V2GaC [P63/mmc] (+3% biaxial strain in the (0001) plane, other dimensions held) was studied in MS-PBEl, where its density of states within about 0.2 eV of the Fermi level equals 0.604 states/eV per atom, its energy relative to the unstrained cell equals 25.59 meV/atom and its mean in-plane stress, positive in tension equals 9.575 GPa.

SnCdSeO<sub>6</sub> [P312] was studied in LDA, where its elastic constant C33 equals 151.0 GPa, its elastic constant C44 equals 39.54 GPa, its Poisson's ratio (Hill average) equals 0.319, its longitudinal speed of sound in a polycrystal equals 5.737 km/s, its transverse speed of sound in a polycrystal equals 2.960 km/s and its elastic Debye temperature equals 432.8 K.

Within HSE06, Fe<sub>2</sub>BaPAs [I4mm] (+1.5% strain applied along the [100] axis) is found to have a density of states within about 0.2 eV of the Fermi level of 0.283 states/eV per atom.

Hf<sub>2</sub>N<sub>2</sub>Te [Immm] was studied in MACE-MPA-0 (machine-learned potential), where its shear modulus (Hill average) equals 39.69 GPa, its Young's modulus (Hill average) equals 103.6 GPa, its Poisson's ratio (Hill average) equals 0.305, its longitudinal speed of sound in a polycrystal equals 3.967 km/s, its transverse speed of sound in a polycrystal equals 2.099 km/s and its elastic Debye temperature equals 262.3 K.

CaPb<sub>2</sub>SbBr<sub>2</sub>Cl [P4/mmm] was studied in PET-OMAD-S (machine-learned potential) (remark: without LO-TO splitting), where its highest zone-center phonon equals 199 cm-1.

Within MACE-MPA-0 (machine-learned potential), ordered Mg<sub>0.5</sub>Hg<sub>0.5</sub>O [R-3m] (+2% strain applied along the [1-100] axis) is found to have an energy relative to the unstrained cell of 1.961 meV/atom and a uniaxial stress, positive in tension of 2.265 GPa.

NaBeAs [P-6m2] was studied in PBEsol+D3(BJ), where its hole mass (harmonic mean over directions) equals 0.491 m_e, its shear modulus (Hill average) equals 33.71 GPa, its Young's modulus (Hill average) equals 83.00 GPa, its energy relative to the P63/mmc structure equals 28.18 meV/atom and its Poisson's ratio (Hill average) equals 0.231.

Within HSE06+BSE, La<sub>2</sub>O<sub>3</sub> [R-3] is found to have a refractive index at 589 nm with excitons of 2.104. Measurements on La2O3 (P-3m1) find a refractive index of 1.89 (at 2000 nm).